amorphous Ga-Zn oxide (Ga:Zn = 1:5), Zn atom (bonded to 4 O; 2.37 Å from the defect) at interstitial H (charge -1; as a hydroxyl; nearest metals Zn at 2.4 Å, Zn at 2.4 Å, Zn at 2.5 Å, Ga at 2.6 Å and Zn at 2.8 Å) / DFT (r2SCAN) (remark: such values missed their lab check; a learned potential made the glass; metals trap two of the electrons, and in HSE06 such forms are almost never as stable as charge +1) / ⁶⁷Zn quadrupole coupling C_Q (eQV_zz/h): 29.8 MHz / asymmetry ηQ of the quadrupole coupling tensor: 0.47
amorphous GaZnO_x (Ga/Zn = 1/2), Zn atom (bonded to 4 O; 3.32 Å from the defect) at an O vacancy holding one H (charge -1; as H on metal; the missing O was bonded to 1 Ga and 3 Zn; nearest metals Zn at 1.3 Å, Ga at 1.7 Å, Zn at 2.0 Å, Zn at 2.1 Å and Zn at 3.2 Å) / HSE06 on r2SCAN geometries (remark: such values missed their lab check; a learned potential made the glass; it may ionize in a larger cell; metals trap two of the electrons, and in HSE06 such forms are almost never as stable as charge +1) / ⁶⁷Zn quadrupole coupling C_Q (eQV_zz/h): 32.0 MHz